K1 O2 Pd1 Rb2 (Pnnm) / hybrid DFT (HSE06) / calculated band gap Eg: 1.83 eV
Ca2Ir3Sn5 (Cmc21) / DFT (r2SCAN) / ρλ figure of merit along the worst transport axis: 53.2 ×10⁻¹⁶ Ω m²
Li2 Np1 S4 Y1 (P2/m) / DFT (r2SCAN) / average electron effective mass: 0.57 m0
Cu4 Pt3 (Imm2) / DFT (r2SCAN) / ε2 at 0.5 eV excluding the intraband (Drude) term: 99 / ε2 at 0.75 eV excluding the intraband (Drude) term: 58 / ε2 at 1 eV excluding the intraband (Drude) term: 46 / ε2 at 1.25 eV excluding the intraband (Drude) term: 41 / ε2 at 1.5 eV excluding the intraband (Drude) term: 28 / ε2 at 2 eV excluding the intraband (Drude) term: 19
Ga2 Ni9 Ta1 (P4/mmm) / DFT (r2SCAN) / DOS at EF with SOC: 0.49 per eV per atom
La6Mg23S (Fm-3m) / DFT (r2SCAN) / 5d-projected electron count per La site in the occupied bands: 2.8 / DOS-weighted average of E − EF over occupied La 5d states: -1.31 eV / 4f-projected electron count per La site in the occupied bands: 0.1 / DOS-weighted average of E − EF over occupied La 4f states: -1.08 eV / 3p-projected electron count per S site in the occupied bands: 4.5 / DOS-weighted average of E − EF over occupied S 3p states: -4.36 eV
Zr2GaAl2 (Fdd2) / DFT (r2SCAN) / lightness (L*): 76 / redness (a*): 1 / CIELAB yellow-blue coordinate b*: 1 / colour coordinate C* (CIELAB): 1
YbRhB4 (Pbam) / DFT (r2SCAN) / average Yb Bader charge: 1.55 e / average Rh Bader charge: -0.10 e / average B Bader charge: -0.36 e
Ba1 Cl8 H2 Pd1 (P-1) / r2SCAN with spin–orbit coupling / electronic band gap at the r2SCAN+SOC level: 1.49 eV
Sr2Ga3 (Fdd2) / DFT (r2SCAN) / ε2 at 0.5 eV excluding the intraband (Drude) term: 53 / ε2 at 0.75 eV excluding the intraband (Drude) term: 34 / ε2 at 1 eV excluding the intraband (Drude) term: 35 / ε2 at 1.25 eV excluding the intraband (Drude) term: 32 / ε2 at 1.5 eV excluding the intraband (Drude) term: 29 / ε2 at 2 eV excluding the intraband (Drude) term: 19
Ir1 Rh1 Si2 Sr1 (I-4m2) / DFT (r2SCAN) / DOS at EF: 0.24 per eV per atom
Li2Mg[B6O7(OH)6]2·2H2O (P-1) / r2SCAN+rVV10 / in-plane electron mass: 0.59 m0 / electron DOS mass mde: 0.59 m0 / 300 K effective density of conduction-band states NC: 1.1e+19 per cm³ / energy separation to the next conduction band: 1.60 eV / mh: 27 m0 / intralayer hole effective mass: 23 m0